Simulation summary

When a shorted parallel-plate capacitor made of (0001)-oriented WZ ZnO and (111)-oriented, tantalum-terminated TaC electrodes (slab spanning 8 cation planes, NaCl-structure TaC constrained to the film's in-plane lattice, one domain) is calculated with r2SCAN+rVV10 (remark: not checked against measurements; an interface reacted; carriers spilled into the film in r2SCAN+rVV10, so barriers and fields reflect a pinned band edge, not the interface), the out-of-plane polarisation at the film centre normalised to the bulk value is 103 %.